[HSE06 on r2SCAN geometries] a-InGaZnO (In:Ga:Zn = 1:3:6), Zn atom (bonded to 4 O; 2.62 Å from the defect) at an O vacancy holding two H (charge +2; as one H on metal and a hydroxyl; the missing O was bonded to 4 Zn; nearest metals Zn at 1.8 Å, Zn at 2.1 Å, Zn at 2.7 Å, Zn at 2.9 Å and Ga at 3.5 Å) (remark: such values missed their lab check; a learned potential made the glass): QCC C_Q for Zn-67 = -39.0 MHz
[DFT-HSE06] Co adatom on freestanding monolayer 1T-SnS2 (remark: a charge is only barely stable): equilibrium charge state at midgap = 1 e, highest stable charge state = 2 e, most negative stable charge state = 0.00 e
[DFT-HSE06] LiNbO3-type lithium tantalate, erbium on the tantalum site (Er(Ta)): r_min(Er–O), charge state q = -2 = 2.14 Å, displacement of Er from the lattice site in charge state -2 = 0.02 Å
[r2SCAN+rVV10] nonpolar o-phase (Pbcn) HfO2 (010) film with 6 layers of metal ions and vacuum on both sides, indexed in a 4.9 × 5.7 × 5.2 Å basis, double-sided H2O adsorption, 1 per side per 25 Å² cell (remark: not checked against measurements; it may have no barrier to the lower form; only metastable): cation Bader charge averaged over cation layer 1 on both sides (layer 1 = outermost) = 2.62 e, cation Bader charge averaged over cation layer 2 on both sides (layer 1 = outermost) = 2.66 e, cation Bader charge averaged over cation layer 3 on both sides (layer 1 = outermost) = 2.66 e
[binary-encounter-Bethe (BEB) theory on G0W0 levels//ωB97X-D3(BJ)] gaseous CoO2, name: cobalt dioxide (remark: not checked against measurements; a ground state's spin is unsure; spin-contaminated): Maxwellian EII rate coefficient at kT_e = 2 eV = 8.3e-17 m³/s, Maxwellian EII rate coefficient at kT_e = 3 eV = 8.5e-16 m³/s, Maxwellian EII rate coefficient at kT_e = 5 eV = 6.5e-15 m³/s, Maxwellian EII rate coefficient at kT_e = 10 eV = 3.7e-14 m³/s
[RPBE//rev-vdW-DF2] reaction Rh(MeCp)(chd)* → Rh(chd)* + (MeCp)* on Rh(111) precovered with 7.6 O per nm², 1.57 nm² cell, chd: 1,3-cyclohexadiene (remark: the layer has a lower arrangement that the search missed; the search may have missed a lower arrangement of the layer; the clean surface's value is doubtful; it binds differently on the clean surface): ΔEa,app (covered − clean), with gas-phase reference states = 0.96 eV
[HSE06 + a hydrogenic model with r2SCAN's band mass] Ga3AlP4 (P-43m), silicon on the aluminum site (Si(Al)), atomically ordered alloy (remark: this method missed its lab check): (+/0) charge transition level above the VBM = 2.25 eV, (+/0) charge transition level below the CBM = 0.04 eV
[RPBE//r2SCAN+rVV10] InN (10-10) surface, otherwise clean, reaction H2(g) + Cl* → H* + HCl(g) (exchange with a surface group; the molecule's H atom bonds to the surface group's Cl atom, and the rest of the molecule stays on the surface) at a surface In atom, co-adsorbed H on an adjacent N, slab supercell with 1.61 nm² surface area per side (remark: not checked against measurements; the saddle may be that of another motion): energy barrier measured from the adsorbed state = 0.93 eV, ETS − E(separated reactants) = 1.04 eV, backward barrier from the adsorbed products = 0.05 eV, overall kinetic barrier for reaction and desorption (largest cumulative climb between any state and a later one) = 1.05 eV
[r2SCAN (VASP)] Al3Sc (Pm-3m), Cu on Sc's site at the coherent twin boundary on (111), a mirror twin, relative to its site in the bulk (remark: not checked against measurements; the reference site may not be converged): E_seg (0.0 Å from the fault midplane, coordinated by 12 Al) = -0.168 eV, E_seg (2.3 Å from the fault midplane, coordinated by 12 Al) = -0.187 eV, E_seg (4.7 Å from the fault midplane, coordinated by 12 Al) = 0.039 eV
[DFT-r2SCAN] amorphous Ga-Zn oxide (Ga:Zn = 2:1), O atom (bonded to 3 Ga; 1.65 Å from the defect) at interstitial H (charge -1; as a hydroxyl; nearest metals Ga at 2.2 Å, Ga at 2.2 Å, Zn at 2.4 Å, Ga at 2.9 Å and Ga at 3.1 Å) (remark: such values missed their lab check; a learned potential made the glass; metals trap two of the electrons): ¹⁷O quadrupole coupling C_Q (eQV_zz/h) = 4.35 MHz, electric-field-gradient (EFG) asymmetry η = 0.71
[DFT-r2SCAN] tantalum carbide (TaC) (Fm-3m), one extra Ag atom, having replaced one C by kick-out, that C pushed off its site: QTAIM atomic charge q(Ag) = -0.68 e, Ag magnetic moment = 0 μ_B, V_rel = 24.1 Å³, shortest silver-carbon distance = 2.08 Å, shortest silver-tantalum distance = 2.50 Å
[DFT (LDA)] polar orthorhombic (Pca21) Hf0.5Zr0.5O2 with Al on 6.25% of the cation sites and P on 6.25% of the cation sites, stress-free, one quasi-random Hf14Zr14Al2P2O64 cell, single domain, axis 1 the long one and 3 along the polarization as counted from fluorite (remark: not checked against measurements): e31 = -0.81 C m⁻², e32 = -1.03 C m⁻², e15 = -0.04 C m⁻², e24 = 0.80 C m⁻²
[LAK on r2SCAN geometries] amorphous InGaO_x (In/Ga = 2/1), Ga atom (bonded to 5 O; 2.47 Å from the defect) at an O vacancy (charge +2; the missing O was bonded to 2 In and 2 Ga; nearest metals In at 2.1 Å, Ga at 2.2 Å, In at 2.2 Å, Ga at 2.5 Å and Ga at 3.7 Å) (remark: such values missed their lab check; a learned potential made the glass): ⁷¹Ga QCC (C_Q) = 17.8 MHz
[HISS + transition-state theory with a kT/h prefactor] interfacial Ge dangling bond (Si₂Ge back-bonds) at SiO2 on unstrained Si0.5Ge0.5(001), 1.4 Å into the Si0.5Ge0.5 from interface 1, total charge +1, reaction: Ge-H + H on an anion → bare Ge + H2 (remark: one path at one site in one model; the same calculation in HSE06 missed its lab check): zero-point-corrected log10 of the reverse reaction rate in s⁻¹ at 125 °C = 7.9, zero-point-corrected log10 of the reverse reaction rate in s⁻¹ at 400 °C = 10.2
[DD-PBE0] fluorine substituting for oxygen in amorphous indium zinc oxide with In:Zn = 1:2, at an O site originally bonded to Zn at 1.95 Å, In at 2.15 Å, In at 2.23 Å, Zn at 2.46 Å, In at 2.48 Å (remark: a learned potential made the glass; not checked against measurements; one site in one model): ΔE for filling V_O with ½F2 (q = 0 → +1, EF = E_CBM, negative if favorable) = -5.15 eV, ΔE for filling V_O with ½F2 (q = +2 → +1, EF = E_CBM, negative if favorable) = -4.03 eV
[DFT-r2SCAN] a-InGaZnO (In:Ga:Zn = 4:1:1), In atom (bonded to 5 O; 3.19 Å from the defect) at an O vacancy holding two H (charge +2; as one H on metal and a hydroxyl; the missing O was bonded to 3 In; nearest metals In at 2.1 Å, In at 2.1 Å, In at 2.2 Å, In at 3.0 Å and In at 3.5 Å) (remark: such values missed their lab check, which had only other elements; a learned potential made the glass; the structure isn't a minimum in HSE06): ¹¹⁵In NQCC (C_Q) = 243 MHz, electric-field-gradient (EFG) asymmetry η = 0.59
[r2SCAN ΔSCF] alpha-quartz GeO2 (P3121), N on O's site next to interstitial H, charge 0, atom: N with 1 H at 1.02 Å and 2 Ge at 1.81 Å, part of the defect (remark: such values missed their lab check): N 1s XPS chemical shift vs. N on the O site (q = -1) = 2.67 eV, N 1s initial-state CLS vs. N_O (q = -1) = 2.13 eV, final-state contribution to the N 1s core-level shift relative to N on the O site in charge state -1 = 0.54 eV
[rev-vdW-DF2] MoOF4 adsorbed on the Mo(110) surface precovered with 10.7 × 10^14 F atoms/cm², simulation cell of 1.12 nm² in the surface plane (remark: this method missed its lab check on clean surfaces; the layer rearranges into a higher form than its reference, and a lower one may exist; an adsorbed state may be short-lived; it may split as it lands; the layer has a lower arrangement that the search missed): adsorption energy relative to that on the clean surface (positive = destabilized) = 1.23 eV
[PBEsol ΔSCF on r2SCAN+rVV10 geometries] bare Si(111), with adatoms and rest atoms (2×2), C atom (bonded to 3 H and C) of intact adsorbed acetic acid, coverage 0.65 per nm² (remark: not checked against measurements; the real surface's full reconstruction is left out; at best metastable, as a reacted form is lower; a bond of the surface opens): C 1s core-level shift (CLS) from the line of C with bonds to 3 H and to C in gas-phase AcOH = -1.93 eV
[r2SCAN+rVV10] a shorted capacitor of polar (Pca21) HfO2 (111) between Ru(0001) electrodes, 6 cation planes thick, hcp Ru strained to fit the film, abrupt single-domain model, polarization counted from cubic fluorite, polarized from bottom to top, with one O vacancy just above cation plane 5 from the bottom (by its place in the cubic fluorite), on a site that is fourfold in the bulk, one per 45 Å², neutral cell, planes counted from the interface that the polarization points away from (remark: not checked against measurements): defect-induced band-edge shift in cation plane 1 (referenced to EF) = -0.10 eV, defect-induced band-edge shift in cation plane 2 (referenced to EF) = -0.28 eV, defect-induced band-edge shift in cation plane 3 (referenced to EF) = -0.49 eV, defect-induced band-edge shift in cation plane 4 (referenced to EF) = -0.73 eV, defect-induced band-edge shift in cation plane 5 (referenced to EF) = -0.53 eV, defect-induced band-edge shift in cation plane 6 (referenced to EF) = -0.16 eV
[rev-vdW-DF2] bare Cu(100), ordered monolayer of the phosphonic acid C12H24F3O3P (R-PO(OH)2 → RPO3H* + ½ H2, R = 12,12,12-trifluorododecyl), 3.94 molecules per nm², 1 per cell (remark: not checked against measurements): monolayer formation energy per molecule from the uncoated substrate and the vapor (negative values favorable) = -2.62 eV, area-normalised energy of reaction between the uncoated substrate and the vapour (negative when exothermic) = -10.3 eV/nm², WF of the uncoated surface = 4.82 eV
[rev-vdW-DF2] the reaction Cu(Me-amd)* → Cu* + Me-amd* on Al/Cu-terminated η2-CuAl(001) (axes b < c < a), Me-amd: N,N'-dimethylacetamidinate (remark: this method puts whole depositions too far uphill): ΔE_rxn (species adsorbed separately) = -0.32 eV
[DFT-r2SCAN] ditantalum nitride (Ta2N) (P-31m), one extra Ge atom, having replaced one N by kick-out, that N pushed off its site: QTAIM atomic charge q(Ge) = -1.30 e, Ge magnetic moment = 0 μ_B, V_rel = 19.2 Å³, shortest germanium-tantalum distance = 2.37 Å, shortest germanium-nitrogen distance = 2.71 Å
[LAK on r2SCAN geometries] amorphous Ga2O3, Ga atom (bonded to 5 O; 3.62 Å from the defect) at an O vacancy holding two H (charge 0; as two H on metals; the missing O was bonded to 3 Ga; nearest metals Ga at 1.7 Å, Ga at 2.1 Å, Ga at 2.9 Å, Ga at 3.2 Å and Ga at 3.5 Å) (remark: such values missed their lab check; a learned potential made the glass): ⁷¹Ga QCC (C_Q) = -9.0 MHz